Simulation summary

ytterbium phosphide (YbP) (Fm-3m) by HSE12s -> DOS near EF (about ±0.4 eV) 0.906 states/eV per atom
Sn4ZnPd3La2 (C222), point defect Al_Sn (site 1 of 3), 1 in 12 by SG4 -> DOS near EF (about ±0.4 eV) 0.429 states/eV per atom
Co6Ta3AsP5 (P31m), middle pair by r2SCAN+rVV10 -> DOS near EF (about ±0.4 eV) 0.559 states/eV per atom
Ir3Cr (Pm-3m) by DFT-PBEsol (remark: doubtful: the average over energy may be far from the value at the Fermi level itself, and can even change the other way) -> DOS near EF (about ±0.4 eV) 0.756 states/eV per atom, spin polarization ratio near the Fermi energy 36.02 %